Task: estimate the transition-state theory on rev-vdW-DF2//r2SCAN+rVV10 result for H2O adsorbed on a full inhibitor layer of 1-hexyne (bound by BuCCH → C6H9* + ½ H2; 5.4 per nm²) on bare W(110) (1.48 nm² cell) (remark: r2SCAN+rVV10 missed its lab check on layers' densities and losses).
Answer: Arrhenius activation energy of molecular desorption (250 °C) 0.23 eV, log10 of the rate constant of molecular desorption in s⁻¹ (150 °C) 12.1, log10 of the rate constant of molecular desorption in s⁻¹ (250 °C) 12.7 and log10 of the rate constant of molecular desorption in s⁻¹ (350 °C) 13.0